Computed values

crystal; system; method; remark; quadrupole coupling C_Q of ⁷¹Ga [MHz]
amorphous form of InGaZnO₄; "Ga atom (bonded to 4 O; 3.25 Å from the defect) at an O vacancy holding one H (charge -1; as H on metal; the missing O was bonded to 1 In and 3 Zn; nearest metals Zn at 1.7 Å, Zn at 1.9 Å, Zn at 2.6 Å, In at 3.1 Å and Ga at 3.3 Å)"; LAK on r²SCAN geometries; "such values missed their lab check; a learned potential made the glass; metals trap two of the electrons, and in HSE06 such forms are almost never as stable as charge +1"; 29.2